Computed values

| Compound | Space group | Case | Method | (0/2-) CTL above the VBM [eV] | (0/2-) CTL below the CBM [eV] |
|---|---|---|---|---|---|
| cubic strontium metasilicate | Pm-3m, cubic | O<sub>i</sub> | HSE06 | 4.33 | 0.39 |